HSE predicts that the (010) surface plane of monoclinic BaScCuTe3 (barium scandium copper telluride) (P21/m) (8.5 Å slab) has a surface energy of 0.42 J/m².
GGA-PBEsol gives the (100) surface plane of tetragonal ZrTiZnGa intermetallic (I-4m2) (6.2 Å slab) a surface energy of 1.78 J/m².
HSE predicts that the (010) surface plane of orthorhombic Ag2AsS4Tl (I222) (10.2 Å slab) (remark: doubtful) has a surface energy of 0.14 J/m².
PET-MAD-S 1.6 (machine-learned potential) predicts that the (11-20) surface plane of hexagonal FrYO2 (francium yttrium oxide) (P63/mmc) (7.1 Å slab) has a surface energy of 0.50 J/m².